Computed values

With HSE06 on r2SCAN geometries, we obtain for a Zn atom (bonded to 5 O; 3.46 Å from the defect) at interstitial H (charge -1; as H on metal; nearest metals Zn at 1.7 Å, Zn at 1.7 Å, Zn at 1.7 Å, Zn at 3.3 Å and Zn at 3.4 Å) in amorphous In-Zn oxide (In:Zn = 1:5) (remark: such values missed their lab check; a learned potential made the glass; usually not the lowest form at this charge) a ⁶⁷Zn quadrupole coupling constant (C_Q) of -13.6 MHz. With ωB97M(2) with measured sublimation enthalpies, we obtain for the reaction Ni(Me-amd)2(g) + 8 H2O(g) → Ni(s) + 4 CO2(g) + 4 HCN(g) + 15 H2(g) (Me-amd: N,N'-dimethylacetamidinate) (remark: the same calculation in ωB97M-V missed its lab check) a reaction enthalpy at 298 K of 8.50 eV.